tetragonal IrCo2Pt (space group #129), (100) face, 3.7 Å thick film / PBEsol+SOC / E_vac − EF 5.2 eV
monoclinic Ba8Ga3FeSe4 (space group #8) / r2SCAN meta-GGA / total magnetic moment per atom 0.2 Bohr magnetons per atom
monoclinic cobalt(III) chloride (space group #12), Sn_Co center, substitution level 1/8 / rVV10 / total spin magnetic moment of the cell 1 μ_B / highest spin magnetic moment among all atomic sites 0.867 μ_B
tetragonal Ti2PtSi2 (space group #127), (100) face, 6.2 Å thick film / DFT (PBEsol) / near-Fermi-level density of states (DOS, window half-width ≈ 0.2 eV) 0.779 states/eV per atom
monoclinic NiAg2CuO4 (space group #10), Fe_Ni center, substitution level 1/4 / DFT (PBEsol) (remark: doubtful) / near-Fermi-level density of states (DOS, window half-width ≈ 0.4 eV) 0.525 states/eV per atom / spin polarization near EF 1.19 % / total spin magnetic moment of the cell 2.156 μ_B / highest spin magnetic moment among all atomic sites 1.357 μ_B
tetragonal Ca3Mg4 (space group #139), (001) face, 14.7 Å thick film / vdW-DF-cx (remark: doubtful: it includes the strain energy of another functional's geometry) / surface formation energy 0.8 J/m²
tetragonal Ti2PdSi2 (space group #127) / MACE-MPA-0 (machine-learned potential) (remark: without LO-TO splitting) / highest Γ-point phonon frequency 369 cm^-1
BaRh2In (space group R-3m), (10-10) surface, 5.3 Å film / DFT-LDA / near-Fermi-level density of states (DOS, window half-width ≈ 0.2 eV) 0.720 states/eV per atom
monoclinic Mn2Fe4PdNi5 (space group #10), Re_Mn center, substitution level 1/4 / DFT (PBEsol) / unit-cell parameter a 5.022 angstrom / unit cell dimension b 3.602 angstrom / lattice constant c 7.960 angstrom / average distance from the dopant site to its 12 nearest neighbors 2.536 angstrom / relative change in volume per atom 1.273 %
monoclinic Sn2Ge3S2Se3 (space group #8), Ga_Ge center (site 1 of 3), substitution level 1/9 / HSE06 hybrid DFT (remark: doubtful: it includes the strain energy of another functional's geometry) / energy of substitution -0.2 eV
hexagonal Mg2Mo3O8 (space group #186), Te_Mg center (4-fold site), substitution level 1/4 / HSE06 hybrid DFT (remark: doubtful: it includes the strain energy of another functional's geometry) / energy of substitution 8.8 eV
triclinic La6OsI10 (space group #2) / HSE06 hybrid DFT / theoretical max. energy gap near EF 1.582 eV / theoretical ε(lowest unoccupied) − ε(highest occupied) 0.821 eV
orthorhombic Mg2ZnHgSe2Te2 (space group #38) / DFT (PBEsol) / density 5.222 g/cm^3 / mean nearest-neighbor separation 2.585 angstrom / unit-cell parameter a 4.328 angstrom / unit cell dimension b 8.767 angstrom / lattice constant c 12.20 angstrom / mean nearest-neighbour (NN) distance of zinc for a coordination number of 4 2.583 angstrom
BaSr3Rh4Co4Sn8 (space group I4mm) / DFT (PBEsol) / theoretical bandgap energy 0.0 eV
Heusler FeCo2Ge / r2SCAN+rVV10 / near-Fermi-level density of states (DOS, window half-width ≈ 0.4 eV) 0.251 states/eV per atom / spin polarization near EF 18.47 % / highest spin magnetic moment among all atomic sites 3.138 μ_B
monoclinic KYSiS4 (space group #4), Hf_Y center, substitution level 1/4 / HSE06 hybrid DFT / energy of substitution 2.8 eV
tetragonal K4H3F (space group #139), Vac_F⁰ center, cell size N_atoms = 32 / PBEsol+D3(BJ) / total spin magnetic moment of the cell 1.001 μ_B / highest spin magnetic moment among all atomic sites 0.016 μ_B
UNiB4 (space group I4/mmm), P substituting for B (3-fold site), 1 in 32 / DFT-LDA (remark: doubtful: it includes the strain energy of another functional's geometry) / energy of substitution 0.5 eV
Pb6S5Te (space group P2/m) / DFT (PBEsol) / wavenumber of the lowest-lying optical phonon at the Brillouin zone centre (negative if imaginary) 15.94 cm^-1
rhombohedral VRuCoSi3 (space group #160), Pd_Ru center, substitution level 1/4 / r2SCAN+SOC / near-Fermi-level density of states (DOS, window half-width ≈ 0.4 eV) 0.564 states/eV per atom
tetragonal TiNbMoAl5 (space group #123), Vac_Al⁰ center (next to 6 Al, 2 Mo, 2 Nb and 2 Ti), cell size N_atoms = 32 / DFT (PBEsol) / near-Fermi-level density of states (DOS, window half-width ≈ 0.4 eV) 0.578 states/eV per atom
Ta2Mn (space group I4/mmm), (001) surface, 14.5 Å film / r2SCAN meta-GGA / mean nearest-neighbor separation 2.631 angstrom / separation of the film's two opposite outermost atomic planes 12.63 angstrom / min. internuclear distance 2.595 angstrom
tetragonal InAl2As2Sb (space group #119) / SevenNet-l3i5 (machine-learned potential) / elastic stiffness coefficient c44 26.77 GPa / Hill-averaged Poisson ratio 0.323 / HV (empirical estimate) 3.340 GPa / longitudinal sound velocity vl (polycrystalline) 4.402 km/s / vt (polycrystal) 2.252 km/s / Debye temperature (elastic) 247.5 K
NbSe2 (space group P63/mmc), Ru substituting for Nb (site 2 of 2), 1 in 16 / rev-vdW-DF2 (remark: doubtful: it includes the strain energy of another functional's geometry) / energy of substitution 1.1 eV
CaZn3Ga (space group I4mm) / SOGGA / near-Fermi-level density of states (DOS, window half-width ≈ 0.4 eV) 0.401 states/eV per atom
triclinic TlMo2O2Cl7 (space group #2) / DFT-LDA / highest spin magnetic moment among all atomic sites 0.785 μ_B
triclinic Sr8Si3GeO16 (space group #1) / rigid-ion Morse (force field) / atomic volume 15 A^3/atom
orthorhombic GaAlAsSb (space group #25), (010) face, 18.8 Å thick film / HSE06 hybrid DFT / surface formation energy 0.6 J/m²
orthorhombic LaInPo2 (space group #38), (110) face, 9.7 Å thick film / HSE06 hybrid DFT / conduction band minimum below the vacuum level 3.2 eV
tetragonal YRuSi (space group #129) / r2SCAN+SOC / near-Fermi-level density of states (DOS, window half-width ≈ 0.2 eV) 0.592 states/eV per atom
tetragonal Ga2Se2Te (space group #109), In_Ga center, substitution level 1/12 / HSE06 hybrid DFT / energy of substitution 0.1 eV
monoclinic ZrTi2MoN2 (space group #10), B_N center (next to 4 Ti and 2 Zr), substitution level 1/8 / HSE06 hybrid DFT / energy of substitution 3.4 eV